{"compound": "monoclinic Cr5Te8", "space_group": "C2/m, no. 12", "system": "V_Cr⁰ defect (site 2 of 3), calculated in a cell of 26 atoms", "method": "GGA-PBEsol", "density of states within about 0.4 eV of the Fermi level [states/eV per atom]": 0.482, "spin polarisation near the Fermi level [%]": 48.62, "net spin moment of the cell [μB]": 23.12, "largest spin moment on one atom [μB]": 2.829}
{"compound": "FeCoSi", "space_group": "P-3m1, no. 164", "system": "Ga_Fe defect (site 2 of 2), doped with 25% gallium, biaxially strained by -1.2% in the ordered crystal's own (0001) plane", "method": "r²SCAN", "density of states within about 0.4 eV of the Fermi level [states/eV per atom]": 0.370, "spin polarisation near the Fermi level [%]": 31.54, "net spin moment of the cell [μB]": 8.014, "largest spin moment on one atom [μB]": 2.962}
{"compound": "(11-20)-oriented Cd3S2Se surface", "space_group": "P3m1, no. 156", "system": "t_film = 8.5 Å", "method": "DFT-LDA", "electron affinity [eV]": 4.63}
{"compound": "Zn4ZrP2As2", "space_group": "P4/mmm, no. 123", "method": "RPBE", "density of states within about 0.4 eV of the Fermi level [states/eV per atom]": 0.169}
{"compound": "Al2GaB3P6", "space_group": "Cm", "method": "PET-MAD-S 1.6+D3(BJ) (machine-learned potential)", "bulk modulus [GPa]": 103}
{"compound": "rhombohedral Sb", "space_group": "R-3m", "system": "(11-20) surface, 6.6 Å film", "method": "DFT-LDA", "electron affinity [eV]": 4.44}
{"compound": "Mg5In2", "space_group": "C2/m", "method": "GGA-PBE", "density of states within about 0.4 eV of the Fermi level [states/eV per atom]": 0.374}
{"compound": "NaLaHfZrO6", "space_group": "Cm", "method": "MACE-MPA-0 (machine-learned potential)", "highest zone-centre vibration of the computed cell [cm⁻¹]": 749.2}